Computed values

formula	symmetry	case	method	result
La2ScAg	P4mm	Vac_Ag (q = 0), 32-site supercell, all Δμ = 0 relative to the elemental phases	r²SCAN	formation energy 1.23 eV
La2PtPd2	Immm	-	r²SCAN	volume 23.0 Å³/atom
InRhF6	C2/m	two-dimensional crystal, layer number N = 1	SCAN	ionization energy 7.72 eV
Cu4Mg2TiSnS2Te6	Cm	-	GAM	mean electron effective mass 0.62 m_e
Zr3Fe2Cu	P4/mmm	(101) surface, 8.9 Å film	r²SCAN	surface energy 2.29 J/m2
Sc4RhCu2Ga	R-3m	-	PET-OMat-S (machine-learned potential)	formation energy -0.56 eV/atom
TaNiSi	R-3m	Zn_Si, 1/8 substitution	PET-OMat-S (machine-learned potential)	substitution energy 0.96 eV
HfWSi	Pnma	-	r²SCAN	volume 16.4 Å³/atom
MoPd2	R-3m	-	r²SCAN	volume 15.1 Å³/atom
Bi2O2BrI	P4mm	-	PBEsol+D3(BJ)	mean electron effective mass 0.35 m_e
Si (silicon)	P21/m	(010) slab, d_slab = 11.5 Å, hydrogen termination	PBEsol	electron affinity 3.45 eV
Sc2CrO6	I-42m	-	TASK	median energy of the optical transitions 6.337 eV
Pb5Se2Te3	C2/m	In_Pb (next to 6 Se), 1/15 substitution	r²SCAN	calculated widest gap near the Fermi level 0.351 eV; calculated gap between filled and empty levels 0.000 eV
Li4Ba2AsP3	Amm2	-	PBEsol	mean distance from P to its 5 nearest neighbours 2.545 Å
pyrochlore calcium pyrotantalate	-	C_O (next to 4 Ca), 1/28 substitution	r2SCAN+rVV10	net spin moment of the cell 2 μB; largest spin moment on one atom 1.324 μB
MgCd2SSe2	Imm2	(100) slab, t_film = 12.6 Å	LAK	calculated smallest direct gap 2.464 eV
CsZnInP2	C2/m	(110) slab, t_film = 11.9 Å	HISS+SOC	calculated band gap 1.62 eV
Ba5Se4Te	Immm	(100) slab, t_film = 7.0 Å	HSE06	calculated band gap 1.80 eV
Al7As2Sb5	Cm	Vac_Al (q = 0) (site 2 of 7), 42 atoms/cell	AM05	calculated gap between filled and empty levels 0.000 eV
Cs2KRhCl6	Fm-3m	neutral Cl vacancy, 40-atom cell, from the pure elements	r²SCAN	formation energy 2.41 eV
Y2BiO2	I4/mmm	Cl_O, 1/10 substitution	r²SCAN	substitution energy 4.22 eV
BaLaAuTe3	P21/m	Li_i (q = 0), 24 atoms/cell	HSE06	calculated widest gap near the Fermi level 1.019 eV; calculated gap between filled and empty levels 0.000 eV
LiAg3Ru2O6	C2/m	(010) slab, t_film = 4.4 Å	PBEsol	work function 5.27 eV
Ca3Rh8In	Cm	-	r²SCAN	lattice constant a 9.128 Å; lattice constant b 5.270 Å; lattice constant c 9.120 Å